CH3OH* dissociation to CH3O* + H* on F/Mo(110) with 7.1 F atoms/nm² (surface cell area 1.12 nm²) was studied in RPBE//rev-vdW-DF2 (remark: not checked against measurements), where its ΔE_rxn (species adsorbed separately) equals -0.89 eV.
Within r2SCAN+rVV10, the reaction Si-O + H2O → Si-OH + H-O of one molecule with one Si-O bond in non-crystalline SiO2 (single 1.63 Å bond picked for low TS energy, attacked Si 4-fold coordinated by O, leaving O 2-fold coordinated by Si, bond angle at that O 117°) (remark: this method missed its lab check on reaction energies; a learned potential made the glass; the attacked bond doesn't fully break) is found to have a reaction energy ΔE referenced to the isolated molecule and the bare glass, negative if favorable of -0.23 eV.
Within HSE06 on r2SCAN geometries, an In atom (bonded to 6 O at 2.08 to 2.27 Å) in amorphous phase of In-Ga-Zn-O with 1:3:6 cation stoichiometry (pristine structure from quench run 2) (remark: such values missed their lab check, which had only other elements; a learned potential made the glass) is found to have a C_Q(¹¹⁵In) of -211 MHz.
Within PBEsol at r2SCAN's lattice, interstitial hydrogen paired with interstitial oxygen in GaInO4Zn (space group P2/m) (Ga and Zn arranged in rows, -1 charge state, slightly distorted from Cs to C1 symmetry) (remark: the defect has a further local mode, which wasn't calculated) is found to have a d(H···O) from the defect H to the closest acceptor it faces of 1.956 Å and an oxygen–hydrogen bond distance in the defect center of 0.976 Å.
a w-Al0.67Sc0.33N(0001) capacitor (Al(111) electrodes, shorted, V = 0) (8 cation planes thick, ordered alloy with zigzag chains of the rarer cation, fcc Al strained to fit the film, abrupt single-domain model, with 1/3 H added for each outermost cation at its top interface) was studied in TASK on r2SCAN+rVV10 geometries (remark: not checked against measurements; an electrode reconstructed), where its interface-averaged electron Schottky barrier in the up-polarized state minus that in the down-polarized state equals -0.22 eV.
Within r2SCAN + Landauer transport, the Σ13 (431)[-111] symmetric tilt grain boundary in rock-salt TiN (remark: this method missed its lab check on pure metals' clean boundaries; may not be converged) is found to have an area-specific resistance of 0.942 fΩ m², an average electron reflection coefficient of 54.5 % and a Landauer–Büttiker conductance per unit area of 0.5786 ×10¹⁵ S/m².
Within r2SCAN+rVV10, an I atom (in H2ISi; bonded to Si, and to Si of the surface) of reacted SiH2I2 (split into H2ISi (on Si) and I (on Si)) on pristine p(2×2)-reconstructed Si(100) with buckled dimers (surface coverage 0.85 nm⁻²) (remark: other products may be lower) is found to have an I–Si bond length of 2.56 Å, an interatomic distance of the I-Si bond (adsorbate to substrate) of 2.78 Å and a Δz above the uppermost heavy atom of the adsorbate-free surface of 1.9 Å.
Within HISS, a missing zirconium atom in monoclinic O2Zr (total magnetization (μB): 1 for q = -1, 0 for q = -2, metastable minimum for q = -1) (remark: one charge is never the lowest (negative U); such values missed their lab check) is found to have a reorganization energy in charge state -1, from the optimized geometry of charge state -2 of 1.73 eV, a Huang–Rhys factor for lattice relaxation after the charge-state change -2 → -1, evaluated in charge state -1 of 55, an energy of the effective phonon mode at charge -1, 1D configuration coordinate for the -1/-2 transition of 28 meV, a reorganization energy in charge state -2, from the optimized geometry of charge state -1 of 1.72 eV, a Huang–Rhys factor for lattice relaxation after the charge-state change -1 → -2, evaluated in charge state -2 of 44 and an energy of the effective phonon mode at charge -2, 1D configuration coordinate for the -1/-2 transition of 35 meV.
a 4-atom Au cluster on bare monoclinic HfO2(-111) (lowest form found, unreacted with the surface) was studied in rev-vdW-DF2 (remark: the same calculation in r2SCAN+rVV10 missed its lab check; the flat form isn't level), where its cluster binding energy per atom vs. separated adatoms on the surface (positive = bound) equals 1.20 eV, its E_detach (one atom to an isolated adatom) equals 2.05 eV, its energy per atom relative to the bulk metal equals 1.03 eV, its E_b = (E_slab + n E_atom − E_cluster/slab)/n equals 2.34 eV and its reaction energy for dissociation into adsorbed fragments of 2 and 2 atoms equals 0.41 eV.
the gas-phase dissociative ionization e⁻ + ZnMe(SMe) → ZnMe⁺ + SMe + 2 e⁻ was studied in r2SCAN-D4//ωB97X-D3(BJ) (remark: not checked against measurements), where its thermodynamic threshold (T = 0 K) equals 10.74 eV.
gaseous ZnMe(NMe2) (name: (dimethylamido)(methyl)zinc) was studied in binary-encounter-Bethe (BEB) theory on Hartree-Fock orbitals with an ωB97M-V threshold (remark: not checked against measurements), where its total electron-impact ionization cross section Q_ion(8 eV) equals 0.0930 Å², its total electron-impact ionization cross section Q_ion(10 eV) equals 0.522 Å², its total electron-impact ionization cross section Q_ion(12 eV) equals 1.05 Å², its total electron-impact ionization cross section Q_ion(15 eV) equals 2.26 Å², its total electron-impact ionization cross section Q_ion(20 eV) equals 5.14 Å² and its total electron-impact ionization cross section Q_ion(30 eV) equals 9.38 Å².
Within PBEsol, ordered Sc-for-Al substitution (1 per 6 Al sites) in AlN (space group P6_3mc) (hexagonal wurtzite, P31m-symmetric Al5ScN6 cell with no net charge, shear deformation in the (10-10)[-12-10] system, otherwise stress-free) is found to have a true shear stress τ at γ = 1.4% of 1.31 GPa, a true shear stress τ at γ = 3.5% of 3.24 GPa, a true shear stress τ at γ = 7% of 6.22 GPa, a true shear stress τ at γ = 10.5% of 8.76 GPa, a true shear stress τ at γ = 14% of 10.7 GPa and a true shear stress τ at γ = 17.5% of 11.9 GPa.
Within HSE06 on r2SCAN+rVV10 geometries, wurtzite-type AlN containing Hf at 12.5% of cation sites and charge-balancing cation vacancies at 4.17% of cation sites (0 GPa, Al40Hf6N48 quasirandom supercell, single configuration) (remark: this method missed its lab check) is found to have a calculated band gap E_g (counting any defect levels) of 4.00 eV.
Within PBEsol, Rh(111) covered by one pseudomorphic Ru monolayer (remark: the added element's arrangement is assumed) is found to have a workfunction of 5.34 eV.
an adlayer of Cp on Si-terminated TiSi(210) (axes b < c < a) (0.97 nm² cell) was studied in RPBE//rev-vdW-DF2 (remark: not checked against measurements; a forced packing, past saturation), where its average formation energy per adsorbate at a coverage of 5.1 nm⁻², relative to gas-phase CH4 and H2 equals 7.75 eV.
wurtzite AlN with Mg on 8.33% of the cation sites and Zr on 8.33% of the cation sites ((0001) film at +1% biaxial strain, one quasi-random Al40Mg4Zr4N48 cell) was studied in PBEsol (remark: not checked against measurements), where its ε_11^S (static, ⊥ c) equals 9.30 and its κ_33 (static, fixed strain) equals 12.41.